DFT results

formula & symmetry & theory & remark & formation energy referenced to the I4/mmm phases of Rb$_2$SeCl$_4$Br$_2$ and Rb$_2$SeCl$_4$I$_2$ [meV/atom] \\
\hline
Rb$_2$SeCl$_4$IBr & I4mm & PBEsol & doubtful: the cell and its end members may not have kept one structure & 3.990 \\